Formula & Symmetry & System & Method & Remark & Result \\
\hline
O interstitial near the amorphous ZrO2/amorphous Al2O3 interface & - & 4.3 Å into the amorphous ZrO2 from interface 1, bonded to 1 O + 2 Zr at charge +2, bonded to 3 Zr at charge -2, Fermi level at the VBM of amorphous ZrO2, against O2 molecules & HISS & one site in one model; its depth differs with its charge; not checked against measurements & formation energy (charge +1) -1.10 eV; formation energy (charge -2) 5.70 eV \\
isolated Co adatom on Ta(110) whose top layer contains Zn at a fraction of 1/4 & - & - & transition-state theory on r2SCAN+rVV10 & not checked against measurements; functionals disagree on its spin; the added element's arrangement is assumed; the prefactor is assumed, and may be tenfold off & rate per path of exchange with a surface atom (25 °C) 0.0027 s⁻¹; rate per path of exchange with a surface atom (100 °C) 3.2 s⁻¹; rate per path of exchange with a surface atom (250 °C) 10000 s⁻¹; rate per path of exchange with a surface atom (400 °C) 920000 s⁻¹ \\
amorphous In-Ga-Zn-O (In:Ga:Zn = 1:4:1) & - & Ga atom (bonded to 5 O; 3.82 Å from the defect) at an O vacancy (charge +2; the missing O was bonded to 1 Ga and 2 Zn; nearest metals Ga at 2.2 Å, Zn at 2.4 Å, Zn at 2.6 Å, Ga at 3.2 Å and Ga at 3.5 Å) & r2SCAN & not checked against measurements; a learned potential made the glass; includes a lasting rearrangement of the glass; without the cell's charged background, about 0.2 eV higher per unit of positive charge; with the core hole its sign may differ & initial-state Ga 1s binding-energy shift (relative to its element's mean in the defect-free film) 0.24 eV; initial-state Ga 1s binding-energy shift (relative to the same atom without the defect) 0.22 eV \\
outward diffusion of N at the Al/Ru-terminated RuAl(110) surface & - & 1.3 N atoms/nm², from its most stable site 2.15 to 4.3 Å deep to that up to 2.15 Å deep & BEEF-vdW on rescaled rev-vdW-DF2 geometries & not checked against measurements & overall barrier (without zero-point energy) 1.33 eV \\
H-terminated Si(110) except at the reaction site & - & reaction CH3* + H* → CH4(g) (recombinative desorption) at two top atoms that face each other across a trough (Si-CH3 and Si-H), lateral cell area of 1.25 nm² & r2SCAN+rVV10 & - & C-H distance at the transition state (a bond that the reaction forms) 1.28 Å; Si-C distance at the transition state (a bond that the reaction breaks) 2.17 Å; Si-H distance at the transition state (a bond that the reaction breaks) 2.14 Å; lower bound on the transition state's imaginary frequency 1045 cm-1 \\
monoclinic HfO2 & P2_1/c, No. 14 & Sr substituting for Hf complexed with Nb substituting for Hf (Sr_Hf–Nb_Hf), charge 0, spin 1/2, about C1 symmetry, nucleus: Hf with 7 O at 2.02 to 2.46 Å, 2.03 Å from the atom with the most spin & PBEsol on HSE06 geometries & this charge is never the stable one; the isotropic part lacks core polarization & isotropic ¹⁷⁷Hf hyperfine coupling a -16.3 MHz; axial ¹⁷⁷Hf hyperfine coupling b (A∥ = a + 2b) -0.68 MHz \\
wurtzite AlN & P63mc & Cr on Al's site, charge -1, 4 unpaired electrons, no free-carrier scattering, 1e20 defects/cm³ & HSE06 (partly with r2SCAN force constants) + T-matrix and Boltzmann transport & the same calculation in r2SCAN missed its lab check on dopants that give free carriers; leaves out scattering by the defect's spin or reorientation & mean phonon-defect scattering rate from the mass change alone (2 THz) 0.11 ns⁻¹; mean phonon-defect scattering rate from the mass change alone (3 THz) 0.65 ns⁻¹; mean phonon-defect scattering rate from the mass change alone (4 THz) 2.7 ns⁻¹; mean phonon-defect scattering rate from the mass change alone (6 THz) 37 ns⁻¹; mean phonon-defect scattering rate from the mass change alone (8 THz) 47 ns⁻¹; mean phonon-defect scattering rate from the mass change alone (12 THz) 37 ns⁻¹ \\
the aqueous equilibrium [Ba(NO3)(H2O)8]⁺ ⇌ [Ba(NO3)(OH)(H2O)7] + H⁺ & - & ligand, in any protonation state: nitrate & PBE0-D3(BJ)/SMD//B3LYP-D4 with 12 explicit outer waters & the same calculation in ωB97M-V/SMD missed its lab check; the method's mean absolute error on like measurements is 2.2 log units & pKa at 25 °C 16.3 \\
amorphous In-Ga-Zn-O (In:Ga:Zn = 3:1:1) & - & In atom (bonded to 5 O at 2.03 to 2.35 Å) (the lower in coupling of 2 such), defect-free, melt-quenched sample 7 & r2SCAN with semicore states & such values missed their lab check, which had only other elements; a learned potential made the glass & quadrupole coupling C_Q of ¹¹⁵In -262 MHz \\
ZB InP & - & O substituting for P complexed with Be substituting for In (O_P–Be_In), 0 charge state, C_3v configuration & HSE06 at r2SCAN's lattice & - & mean distance from Be to 3 P neighbours (for the defect's Be, 64-site cell, one k-point) 2.169 Å; mean distance from O to 3 In neighbours (for the defect's O, 64-site cell, one k-point) 2.188 Å \\
bulk AlF3 & R-3c & etch reaction AlF3(s) + 3 H2O(g) → Al(OH)3(g) + 3 HF(g) & HSE06-D3(BJ)//r2SCAN+rVV10 & only r2SCAN+rVV10 has a lab check's verdict & overall reaction energy per atom removed 4.52 eV \\
Cl on O's site in amorphous In-Ga oxide (In:Ga = 3:1) & - & at an O site originally bonded to Ga at 1.84 Å, Ga at 1.88 Å, In at 2.18 Å & r2SCAN & a learned potential made the glass; not checked against measurements; one site in one model & Fermi level, counted upwards from the conduction band minimum, at which the ion takes two electrons and parts into a neutral O vacancy and a distant ion (charge +1) 0.93 eV \\
surface decomposition of CH3CH2CH* to CH3CH2C* + H* on the Si termination of Mo5Si3(110) & - & - & RPBE//rev-vdW-DF2 & not checked against measurements & reaction energy (each species adsorbed separately) -0.11 eV \\
(0001) surface of β-Si3N4 bearing 6.0 NH2 and 6.0 NH per square nanometer & - & band of the wag of CH2 bonded to two C (mixed with the bend of CH bonded to two C and Ru; C-C stretch of CH bonded to two C and Ru; one mode per cell) at the reacting site after the step N-H* + Ru(EtCp)(dmpd) → N-Ru(EtCp)* + Hdmpd (dmpd = 2,4-dimethylpentadienyl), A_cell = 1.5 nm² & r2SCAN+rVV10 & the product may have lower forms & share of the named motion in the band 32 % \\
ordered Hf0.5Zr0.5O2 & Pc, No. 7 & O vacancy complexed with W substituting for Hf (V_O–W_Hf), polar orthorhombic phase, Hf and Zr in alternate (001) planes, charge +1, spin 1/2, on the O site with 2 Hf and 2 Zr at a mean 2.19 Å, about C1 symmetry, nucleus: W with 6 O at 1.94 to 2.16 Å, part of the defect and with the most spin & HSE06 & transition-metal guests' couplings missed their lab check; much of the isotropic part may be the PAW potential's error; the PAW potential made test molecules' isotropic parts too large; the orbital term is left out, and may be large; the isotropic part lacks core polarization; in a test radical the isotropic part was over 25% off the all-electron value & isotropic ¹⁸³W hyperfine coupling a -152 MHz \\
a regular Al-O bond near the interface of amorphous Al2O3 on monolayer WSe2 & - & 1.8 Å into the amorphous Al2O3 from interface 1, total charge 0, reaction: among the atoms of Al-O + H2, a step that breaks Al-O and H-H and forms Al-H, Al-O and O-H & HISS & one path at one site in one model; an end point may not be fully relaxed; the path dips below its end; not checked against measurements & reaction energy (final less initial state) 0.48 eV \\